Crystal	Symmetry	Functional	Result
CsTl2Bi2Cl9	P-3m1	r2SCAN+rVV10	hole mass (in the ab plane) 2.3 m_e; hole mass (along c) 0.48 m_e
monoclinic KSrScSi₂O₇	P2₁/c	r²SCAN	hole mass (along b) 1.8 m_e; hole mass (at 12° from the normal to the bc plane) 2.1 m_e; hole mass (at 12° from c) 5.6 m_e
monoclinic Rb₂BaNb₂O₇	C2/m	r²SCAN	hole mass (along a) 2.6 m_e; hole mass (along b) 2.6 m_e
tetragonal La₂TcO₅	I4/m	r²SCAN	hole mass (in the ab plane) 14 m_e; hole mass (along c) 1.8 m_e
monoclinic C₆H₂F₄	C2/c	r2SCAN+rVV10	hole mass (at 5° from the normal to the bc plane) 1.2 m_e; hole mass (at 5° from c) 47 m_e
monoclinic C₁₆H₁₇NO₂S	P2₁	r2SCAN+rVV10	hole mass (at 3° from the normal to the bc plane) 17 m_e; hole mass (at 3° from c) 25 m_e; hole mass (along b) 48 m_e
CsRbP3	Fmmm	r2SCAN+rVV10	hole mass (along b) 0.53 m_e; hole mass (along c) 0.99 m_e; hole mass (along a) 1.4 m_e
monoclinic Pb₂CdTeO₆	C2/c	r²SCAN	hole mass (along b) 1.6 m_e; hole mass (at 5° from a) 2.8 m_e; hole mass (at 5° from the normal to the ab plane) 5.9 m_e